Formula; Case; Theory; Remark; Result
[Sn(NH₂OH)₂(H₂O)₂]²⁺(aq); "distorted seesaw, singlet, ligand bound by 2 O on N, protonated at amine N ×2; ligand, in any protonation state: hydroxylamine"; B3LYP-D4/C-PCM with no outer waters; -; "shortest bond length from Sn to the ligand's O on N 2.177 Å; longest bond length from Sn to the ligand's O on N 2.21 Å; shortest bond length from Sn to water 2.466 Å; longest bond length from Sn to water 2.594 Å"
c-In₂O₃; selenium on the oxygen site, net spin 1 μB at charge +5 and 0 μB at charge +4; HSE06; "it has rearranged away from the named sites; one charge is never the lowest (negative U); an unsure charge correction; the host also self-traps holes; such energies were too low in their lab check"; vertical photoionization energy (hole release from charge +5) 1.13 eV